- KLaSe2 (space group R-3m): r2SCAN theoretical Eg 2.7 eV
- TlSnF3 (space group R3c): HSE06 theoretical Eg 3.9 eV
- Ba3La4O9 (space group R-3m): r2SCAN theoretical Eg 3.2 eV
- LiCu3SiS4 (space group Pnma): HSE06 theoretical Eg 2.9 eV
- cubic K3Sb (space group Fm-3m): HSE06 theoretical Eg 1.5 eV [experimental value: band gap = 1.4 eV (cubic, p-type photocathode)]
- Ba2Ge (space group Pnma): r2SCAN theoretical Eg 0.2 eV
- NaLiCO3 (sodium lithium carbonate) (space group C2/m): HSE06 theoretical Eg 6.8 eV
- Li3OBr (lithium oxide bromide) (space group Cmcm): evGW0 theoretical Eg 6.5 eV
- La3CuSiS7 (space group P6_3): HSE06 theoretical Eg 2.7 eV
- ThSnF8 (space group Pmm2): HSE06 theoretical Eg 5.5 eV
- Cs2PdPt (space group Amm2): r²SCAN+rVV10 theoretical Eg 0.0 eV
- half-Heusler MgNiBi (space group F-43m): r2SCAN theoretical Eg 0.0 eV
- CeCu2O3 (space group P6_3cm): r2SCAN theoretical Eg 0.7 eV
- BaCeN2 (space group P6_3/mmc): HSE06 theoretical Eg 1.5 eV
- BaPt2Ge2 (space group I4/mmm): r2SCAN theoretical Eg 0.0 eV
- Ca2SmRh2 (space group C2/m): PBEsol (remark: 4f levels left out) theoretical Eg 0.0 eV
- geikielite (magnesium metatitanate): r²SCAN+rVV10 theoretical Eg 4.1 eV [experimental value: band gap = 3.7 eV (298 K)]
- PbP2O7 (space group R-3): HSE06 theoretical Eg 4.2 eV
- Na2ScO2F (space group P-3m1): BEEF-vdW theoretical Eg 4.2 eV
- La4C2F5 (space group Immm): r²SCAN+rVV10 theoretical Eg 0.0 eV
- Ba2CaLaSi2 (space group P-4m2): PBE theoretical Eg 0.0 eV
- K2Au (space group I4/mcm): PBE theoretical Eg 0.0 eV
- ordered K0.5Na0.5MgCl3 (space group R3): HSE06 theoretical Eg 6.3 eV
- double perovskite LiBa2ReO6 (space group Fm-3m): HSE06 theoretical Eg 3.2 eV
- BaHgO2 (space group R-3m): HSE06 theoretical Eg 4.0 eV
- α-titanium nitride bromide: r²SCAN+rVV10 theoretical Eg 0.9 eV
- K4MoO5 (space group P-1): r2SCAN theoretical Eg 3.2 eV
- Cu2Ga (space group I4/mmm): r2SCAN theoretical Eg 0.0 eV
- CsPt2Zn2 (space group I4/mmm): r²SCAN+rVV10 theoretical Eg 0.0 eV
- cubic double perovskite Ba2ZnUO6: HSE06 theoretical Eg 3.6 eV
- ZrIr (space group Pm-3m): r2SCAN theoretical Eg 0.0 eV
- CsTl2I3 (space group Immm): HSE06 theoretical Eg 2.8 eV